Calculations on Ga3Zn4MgY2 in P-4m2, No. 115 with r²SCAN yield an interband imaginary permittivity ε″ at 3 eV of 18 and an interband imaginary permittivity ε″ at 5 eV of 7.2.

With r²SCAN, we obtain for InCoAs in Pmn2_1, No. 31 an interband imaginary permittivity ε″ at 0.5 eV of 18, an interband imaginary permittivity ε″ at 0.75 eV of 16, an interband imaginary permittivity ε″ at 1 eV of 26, an interband imaginary permittivity ε″ at 1.25 eV of 23, an interband imaginary permittivity ε″ at 1.5 eV of 24 and an interband imaginary permittivity ε″ at 2 eV of 26.

Calculations on Bi2IrBa in Cmcm, No. 63 with r2SCAN+rVV10 yield an interband imaginary permittivity ε″ at 0.5 eV of 38, an interband imaginary permittivity ε″ at 0.75 eV of 28, an interband imaginary permittivity ε″ at 1 eV of 25, an interband imaginary permittivity ε″ at 1.25 eV of 22, an interband imaginary permittivity ε″ at 1.5 eV of 19 and an interband imaginary permittivity ε″ at 2 eV of 15.

With r²SCAN, we obtain for Al2ZnLa3 in P-3m1, No. 164 an interband imaginary permittivity ε″ at 0.5 eV of 36, an interband imaginary permittivity ε″ at 0.75 eV of 19, an interband imaginary permittivity ε″ at 1 eV of 36, an interband imaginary permittivity ε″ at 1.25 eV of 39, an interband imaginary permittivity ε″ at 1.5 eV of 37 and an interband imaginary permittivity ε″ at 2 eV of 24.

With r²SCAN, we obtain for Ni6Ca2SiP in R-3m, No. 166 an interband imaginary permittivity ε″ at 0.5 eV of 64, an interband imaginary permittivity ε″ at 0.75 eV of 28, an interband imaginary permittivity ε″ at 1 eV of 30, an interband imaginary permittivity ε″ at 1.25 eV of 27, an interband imaginary permittivity ε″ at 1.5 eV of 25 and an interband imaginary permittivity ε″ at 2 eV of 17.

With r²SCAN, we obtain for CoV6Si in Pm-3, No. 200 an interband imaginary permittivity ε″ at 0.5 eV of 91, an interband imaginary permittivity ε″ at 0.75 eV of 60, an interband imaginary permittivity ε″ at 1 eV of 64, an interband imaginary permittivity ε″ at 1.25 eV of 73, an interband imaginary permittivity ε″ at 1.5 eV of 54 and an interband imaginary permittivity ε″ at 2 eV of 33.

Calculations on YNiRh2 in R-3m with r²SCAN yield an interband imaginary permittivity ε″ at 3 eV of 16 and an interband imaginary permittivity ε″ at 5 eV of 6.4.

With r²SCAN, we obtain for In2MgLa3 in P4/mmm, No. 123 an interband imaginary permittivity ε″ at 3 eV of 9.9 and an interband imaginary permittivity ε″ at 5 eV of 5.3.

Calculations on Ti9C2N4 in P-3c1, No. 165 with r²SCAN yield an interband imaginary permittivity ε″ at 3 eV of 13 and an interband imaginary permittivity ε″ at 5 eV of 8.7.

With r²SCAN, we obtain for Al20V2La in Fd-3m, No. 227 an interband imaginary permittivity ε″ at 0.5 eV of 142, an interband imaginary permittivity ε″ at 0.75 eV of 131, an interband imaginary permittivity ε″ at 1 eV of 98, an interband imaginary permittivity ε″ at 1.25 eV of 64, an interband imaginary permittivity ε″ at 1.5 eV of 43 and an interband imaginary permittivity ε″ at 2 eV of 25.

With r²SCAN, we obtain for Fe3Co5 in Im-3m an interband imaginary permittivity ε″ at 0.5 eV of 20, an interband imaginary permittivity ε″ at 0.75 eV of 23, an interband imaginary permittivity ε″ at 1 eV of 9.9, an interband imaginary permittivity ε″ at 1.25 eV of 10, an interband imaginary permittivity ε″ at 1.5 eV of 13 and an interband imaginary permittivity ε″ at 2 eV of 16.

With r²SCAN, we obtain for Mg2Co in I4/mcm an interband imaginary permittivity ε″ at 3 eV of 17 and an interband imaginary permittivity ε″ at 5 eV of 3.5.

With r²SCAN, we obtain for CaScIr in P4/nmm an interband imaginary permittivity ε″ at 3 eV of 12 and an interband imaginary permittivity ε″ at 5 eV of 9.3.

Calculations on NiHf4Ge in I422, No. 97 with r²SCAN yield an interband imaginary permittivity ε″ at 0.5 eV of 84, an interband imaginary permittivity ε″ at 0.75 eV of 64, an interband imaginary permittivity ε″ at 1 eV of 45, an interband imaginary permittivity ε″ at 1.25 eV of 37, an interband imaginary permittivity ε″ at 1.5 eV of 26 and an interband imaginary permittivity ε″ at 2 eV of 14.

Calculations on Co4GaS8 in F-43m with r²SCAN yield an interband imaginary permittivity ε″ at 0.5 eV of 14, an interband imaginary permittivity ε″ at 0.75 eV of 4.3, an interband imaginary permittivity ε″ at 1 eV of 4.6, an interband imaginary permittivity ε″ at 1.25 eV of 5.4, an interband imaginary permittivity ε″ at 1.5 eV of 11 and an interband imaginary permittivity ε″ at 2 eV of 13.

Calculations on Al2CuTi in P4/mmm, No. 123 with r²SCAN yield an interband imaginary permittivity ε″ at 3 eV of 11 and an interband imaginary permittivity ε″ at 5 eV of 14.

With r²SCAN, we obtain for RuW2B2 in Immm, No. 71 an interband imaginary permittivity ε″ at 0.5 eV of 74, an interband imaginary permittivity ε″ at 0.75 eV of 59, an interband imaginary permittivity ε″ at 1 eV of 42, an interband imaginary permittivity ε″ at 1.25 eV of 33, an interband imaginary permittivity ε″ at 1.5 eV of 34 and an interband imaginary permittivity ε″ at 2 eV of 31.

With r²SCAN, we obtain for Ga2Ni4Ca in P4_2/mnm, No. 136 an interband imaginary permittivity ε″ at 3 eV of 10 and an interband imaginary permittivity ε″ at 5 eV of 4.9.

Calculations on CaSr2Si6 in P6/mmm, No. 191 with r²SCAN yield an interband imaginary permittivity ε″ at 0.5 eV of 38, an interband imaginary permittivity ε″ at 0.75 eV of 48, an interband imaginary permittivity ε″ at 1 eV of 41, an interband imaginary permittivity ε″ at 1.25 eV of 15, an interband imaginary permittivity ε″ at 1.5 eV of 9.1 and an interband imaginary permittivity ε″ at 2 eV of 3.5.

Calculations on Al3Ta5 in Cmmm, No. 65 with r²SCAN yield an interband imaginary permittivity ε″ at 3 eV of 18 and an interband imaginary permittivity ε″ at 5 eV of 9.8.

Calculations on yttrium bismuthide in P6_3/mmc, No. 194 with r2SCAN+rVV10 yield an interband imaginary permittivity ε″ at 0.5 eV of 11, an interband imaginary permittivity ε″ at 0.75 eV of 14, an interband imaginary permittivity ε″ at 1 eV of 13, an interband imaginary permittivity ε″ at 1.25 eV of 11, an interband imaginary permittivity ε″ at 1.5 eV of 9.5 and an interband imaginary permittivity ε″ at 2 eV of 11.

With r²SCAN, we obtain for In2NiSc in I4/mmm, No. 139 an interband imaginary permittivity ε″ at 0.5 eV of 72, an interband imaginary permittivity ε″ at 0.75 eV of 49, an interband imaginary permittivity ε″ at 1 eV of 30, an interband imaginary permittivity ε″ at 1.25 eV of 33, an interband imaginary permittivity ε″ at 1.5 eV of 31 and an interband imaginary permittivity ε″ at 2 eV of 21.

Calculations on In2Zn15Ba2 in R-3m, No. 166 with r²SCAN yield an interband imaginary permittivity ε″ at 3 eV of 12 and an interband imaginary permittivity ε″ at 5 eV of 3.2.

With r²SCAN, we obtain for Zn3Au4Mg2 in C2/m, No. 12 an interband imaginary permittivity ε″ at 0.5 eV of 99, an interband imaginary permittivity ε″ at 0.75 eV of 57, an interband imaginary permittivity ε″ at 1 eV of 36, an interband imaginary permittivity ε″ at 1.25 eV of 28, an interband imaginary permittivity ε″ at 1.5 eV of 24 and an interband imaginary permittivity ε″ at 2 eV of 14.